Simulation summary

According to DFT-HSE06, ordered Al0.8Ga0.2 in I4/m, #87 has a density of states within about 0.2 eV of the Fermi energy of 0.326 states/eV per atom.
According to DFT-HSE06, Al3P3S3Tl2 in Pm, #6 has a mean bond length between the Al site and its 4 nearest neighbours of 2.344 angstrom.
At the SevenNet-l3i5 (machine-learned potential) level, AlAsGa3N2P in Cm, #8 shows a V/N of 16.1 Å³ per atom.
At the TM level, Sn2S2SeTe in P3m1 (remark: doubtful: it includes the strain energy of another functional's geometry) shows a heat of formation of -0.39 eV/atom.
At the DFT-PBEsol level, Al2As3In3Sb2 in R3m, #160 (under uniaxial strain of +1% in the [1-100] direction) shows a lowest zone-center optical phonon frequency (negative if imaginary) of 28.08 cm⁻¹.
At the r2SCAN+rVV10 level, Fe5Ge in Cmmm, #65 (remark: doubtful: it includes the strain energy of another functional's geometry) shows a heat of formation of -0.04 eV/atom.
According to DFT-PBEsol, YGaGe2 in P4/mmm has a bulk modulus of 81 GPa.
At the DFT-PBEsol level, Al7AsInN5P2 in Pm, #6 (+2% [010] uniaxial strain, lateral dimensions fixed) shows an E_strained − E_unstrained of 3.348 meV atom⁻¹ and a uniaxial stress (+ tensile, − compressive) of 3.863 GPa.